First-principles data

* GaP, interstitial H next to N at the P position, charge 0, spin 1/2, about C3v symmetry, nucleus: N with 1 H at 1.04 Å and 3 Ga at 2.03 Å, part of the defect, 3.16 Å from the atom with the most spin: r²SCAN on HSE06 geometries (remark: in a test radical the isotropic part was over 25% off the all-electron value) ¹⁴N isotropic hyperfine coupling constant 58.1 MHz, ¹⁴N anisotropic hyperfine constant b (A∥ = a + 2b) 4.50 MHz
* N_O in amorphous In-Zn oxide (In:Zn = 5:1), charge state -1, nitride ion, bond lengths N–Zn 2.02 Å and N–In 2.09, 2.12 and 2.14 Å: DFT-r2SCAN (remark: a learned potential made the glass) highest defect-mode frequency in the harmonic, fixed-host approximation 626 cm⁻¹, Bader charge on that N atom -1.53 e
* Sb at the Σ5 (001) twist grain boundary in fcc Cu, substituted for Cu where the boundary is most open, one solute atom per 0.64 nm² of grain boundary: DFT-r2SCAN (remark: this method missed its lab check) ΔE_seg (bulk Cu substitutional reference, negative = exothermic segregation) -0.72 eV
* AlN(0001), with NH2 on three in four of the top Al atoms and NH3 on the rest, recoil ejection of NH2 from the surface, kick along the outward normal to the group NH2 as a whole, which has 1 N-Al bond to the surface and whose N lies 0.57 Å below the highest atom, 1.00 nm² cell at 0 K, one trajectory after a recoil of 5.31 eV: r²SCAN molecular dynamics net potential-energy increase ΔEp after 75.41 fs 4.28 eV, net potential-energy increase ΔEp after 93.41 fs 4.45 eV
* amorphous Ta2O5 capacitor with TiN(001) electrodes and 5.2 excess O atoms per nm², N atom (bonded to 1 C at 1.39 Å, 2 Ti at 1.99 to 2.27 Å and 1 Ta at 2.21 Å; bonded to the added C; 1.4 Å outside the electrode's outer plane) at C on O's site (in the electrode's outer plane) in a stack: r²SCAN ΔSCF (remark: atoms' shifts narrowly missed their lab check; one small model of the interface; includes a wider rearrangement of the stack; atoms move off their sites) N 1s core-level shift relative to the same atom in the defect-free structure 0.94 eV
* uncovered TiN(100) substrate, one impact of a neutral 15 eV Ar atom, incident along the normal, aimed at a point 0.1 Å from the highest Ti atom, on a line that passes 0.10 Å from Ti 0.2 Å below the top and 0.10 Å from N 2.2 Å below the top, slab at 0 K, at the moment of the greatest force on the projectile: r²SCAN molecular dynamics (remark: one trajectory, not a mean) total force on the impinging particle 34.9 eV/Å, projectile distance to the closest titanium atom 1.66 Å, depth z of the projectile (z = 0 at the topmost host atom, z > 0 below) -1.33 Å, kinetic energy E_kin of the bombarding particle 1.48 eV
* Si(110):H (one H per top Si atom) plus 6.4 nm⁻² of extra H, recoil ejection of H from the surface, momentum imparted along the outward normal to the topmost atom, H, held to the surface by 1 H-Si bond, 1.25 nm² surface cell at 0 K: r²SCAN molecular dynamics (remark: this method missed its lab check on differences between elements' cohesive energies; from the kinematics of one elastic head-on hit from behind, so not a sputtering threshold) incident He ion energy Ei at which T_max reaches the recoil threshold 6.15 eV, incident Ne ion energy Ei at which T_max reaches the recoil threshold 21.8 eV, incident Ar ion energy Ei at which T_max reaches the recoil threshold 41.2 eV, incident Kr ion energy Ei at which T_max reaches the recoil threshold 84.1 eV, incident Xe ion energy Ei at which T_max reaches the recoil threshold 131 eV, lowest primary electron energy able to impart the threshold recoil 1.81 keV
* diamond (C), interstitial H next to Mg on a lattice site, charge -1, Cs symmetry, local vibrational mode: the 3rd highest of 4, mostly of atoms other than the defect's H and Mg: DFT-r2SCAN (remark: may depend on the cell's size and k-points) ²⁴Mg → ²⁶Mg isotope shift of the harmonic frequency (defect Mg atom substituted) -4.9 cm⁻¹
* Al(111) (clean surface), ordered monolayer of the thiol C12H26S (R-SH → RS* + ½ H2, R = dodecyl): rev-vdW-DF2 (remark: this kind of calculation missed its lab check) packing density with the lowest energy per molecule among 3.63, 4.15 and 4.84 3.63 molecules/nm²
* amorphous Si3N4 surface terminated with 4.3 NH2 and 4.3 NH per nm², etch step (*N)2SiF2 + HF(g) + H2O(g) → (*N)SiF3 + *NH + H2O(g) (HF breaking the Si-N back bond, with H2O as the proton's relay; once the site has reacted with 1 HF), attack on the 1.71 Å bond of the Si with pre-reaction bonds to F (1.59, 1.60 Å) and N (1.71, 1.73 Å), in a cell of 1.16 nm²: HSE06-D3(BJ)//r²SCAN+rVV10 (remark: its edge-sharing tetrahedra may be unusually reactive; one patch of a glass that a learned potential made; one site of one small amorphous model; the surface is metastable, as it has a lower form) calculated electronic band gap of the thin slab model at the end of the step, including surface states, with any evolved gas removed 4.59 eV, highest occupied energy level of the slab relative to vacuum after the reaction step and removal of any gaseous product -5.58 eV, lowest unoccupied energy level of the slab relative to vacuum after the reaction step and removal of any gaseous product -0.99 eV
* Ge–Ge bond-breaking reaction of N(CH3)4⁺/OH⁻ with Ge(GeH3)2(OH)-GeH3, a cluster model for germanium, in water, 3 more waters included explicitly, 1 mol dm⁻³ etchant with its components already associated, proceeds directly with no adduct: ωB97M-V/C-PCM//B3LYP-D4 (remark: this method missed its lab check) free energy of the pre-reaction complex with respect to the isolated reactants at 25 °C 1.7 kJ/mol, relative Gibbs energy ΔG of the intermediate (bond cleaved, incoming group bound to the central atom, 25 °C, separated reactants as zero) 34.6 kJ/mol, relative free energy of the second transition structure (H transfer) at 25 °C, with the sum of the isolated reactants set to zero 71.5 kJ/mol, product-complex free energy at 25 °C, referenced to the free reactants 6.9 kJ/mol
* the second transition state in the aqueous cleavage of the Si-H bond of SiH(NH2)2-H (a cluster model of hydrogen-rich nitride or polysilazane) by water, 3 further explicit waters, in pure water, associative path; at this point: 2 H transfers: ωB97M-V/SMD//B3LYP-D4 WBI(Si–H_leaving) 0.85, intrinsic atomic orbital partial charge on the central silicon atom 1.27 e, IAO charge on the leaving H -0.23 e
* amorphous phase of In-Ga-Zn-O with 2:1:3 cation stoichiometry, Zn atom (bonded to 5 O; to 4 O without the defect; 2.22 Å from the defect) at interstitial H (charge -1; as a hydroxyl; nearest metals Zn at 2.2 Å, In at 2.4 Å, In at 2.6 Å, Zn at 2.7 Å and Zn at 2.8 Å): HSE06 on r²SCAN geometries (remark: such values missed their lab check; a learned potential made the glass; it may ionize in a larger cell; metals trap two of the electrons, and in HSE06 such forms are almost never as stable as charge +1) ⁶⁷Zn C_Q -16.5 MHz
* Mo (Im-3m), ordered alloy with Ti on 1 of 16 Mo sites, neutral Mo15Ti cell of symmetry Pm-3m, in tension along [100], other stresses relaxed: RPBE (remark: not checked against measurements; earlier instabilities weren't tested; too small to tell from the k-mesh's error) relative change in theoretical tensile strength σth vs. the pure host -0.3 %
* solid Cu(C5H2F7N2)2 (C5H2F7N2 has SMILES N=C(C(F)=C([NH-])C(F)(F)F)C(F)(F)F), P42/n molecular crystal with 4 formula units in the primitive unit cell: r²SCAN-D4//rev-vdW-DF2 (remark: the same calculation in rev-vdW-DF2 missed its lab check on differences between like compounds; melting and decomposition are ignored; this method overstates metal-organics' vapor pressures, on average over tenfold) log₁₀(P_sat/Pa) at 25 °C -3.7, log₁₀(P_sat/Pa) at 75 °C -0.8, log₁₀(P_sat/Pa) at 125 °C 1.3, log₁₀(P_sat/Pa) at 175 °C 3.0, sublimation point at 1 Torr 421 K
* molybdenite (MoS2) (P6_3/mmc, hexagonal), N at the S position next to C at the S position, 2H polytype, at the measured lattice, charge -1, C3v symmetry, local vibrational mode: the 3rd highest of 4, 2-fold degenerate: RPBE harmonic vibrational frequency 627 cm⁻¹